Calculated properties

The reaction O-H* + Hf(NMe2)4 → O-Hf(NMe2)3* + HNMe2 (Hf(NMe2)4 = tetrakis(dimethylamido)hafnium) at a full inhibitor layer of butanoic acid (bound by nPrCOOH + OH* → C4H7O2* + H2O; 5.0 per nm²), less one molecule per cell, on amorphous HfO2 with 6.7 OH/nm² (1.19 nm² cell) was studied in ωB97M-V//r2SCAN+rVV10 (remark: not checked against measurements; a surface atom is drawn up, over an unknown barrier; an unconfirmed saddle; one patch of a glass that a learned potential made; the top may be a constrained point on the way into the layer), where its transition-state energy relative to the separated reactants equals 0.28 eV, its activation energy E_a referenced to the adsorbed state equals 1.28 eV and its E_TS(inhibited) − E_TS(uninhibited), each at its best site equals 2.41 eV.